Simulation summary

r2SCAN-D4//ωB97X-D3(BJ) predicts that the gas-phase dissociative ionization e⁻ + ZrClBr2 → ZrBr2⁺ + Cl + 2 e⁻ (remark: not checked against measurements) has a minimum energy thermochemically required for the reaction at 0 K of 12.36 eV.